Calculated properties

Crystal, Space group, System, Theory, Remark, Result
(110) Rb₂PdF₃Cl surface, "Amm2, orthorhombic", film 8.9 angstroms in thickness, vdW-DF3-opt1, doubtful: it includes the strain energy of another functional's geometry, surface energy per unit area 0.3 J m-2
KNaTa₂O₆, "Amm2, orthorhombic", "Ta-site Sn (Sn_Ta), 1/6 substitution", DFT-r2SCAN, -, lattice constant a 7.961 angstrom; b 5.634 angstrom; c lattice constant 5.632 angstrom; average nearest-neighbor distance at the 6-coordinate dopant site 2.040 angstrom; change in average atomic volume 1.032 %